With r2SCAN+rVV10, we obtain for LiTl3Br6 (space group P-3m1) a net spin moment of 0.00 μB/atom.
Calculations on BeP2 (space group I41/amd) with r²SCAN yield a D_calc of 2.51 g/cc, an E_hull (compound itself excluded from the hull) of 62 meV atom⁻¹, an E_coh of 3.86 eV/atom and a DOS at the Fermi level of 0.01 per eV per atom. Experimentally, BeP2 (phase not stated) has a density of 2.49 g/cm³.
With GGA-PBE, we obtain for EuAu (space group Pm-3m) a D_calc of 11.07 g/cc, an E_hull (compound itself excluded from the hull) of 28 meV atom⁻¹, an E_coh of 3.30 eV/atom and a DOS at the Fermi level of 1.06 per eV per atom.
Calculations on orthorhombic MnO4Ti (space group No. 31) with r2SCAN+U yield a net spin moment of 0.00 μB/atom.
With r2SCAN+rVV10, we obtain for tetragonal Bi2O6Zn (space group No. 136) a volume per atom of 12.7 A^3/atom.
Calculations on Cs2BeSiO4 (space group Imm2) with r2SCAN+rVV10 yield an enthalpy of formation of -2.64 eV/atom.
Calculations on SrCaPt2 (space group Cmcm) with GGA-PBE yield a calculated Eg of 0.00 eV.
With r²SCAN, we obtain for trigonal Ca2InScSe5 (space group No. 164) an enthalpy of formation of -1.72 eV/atom.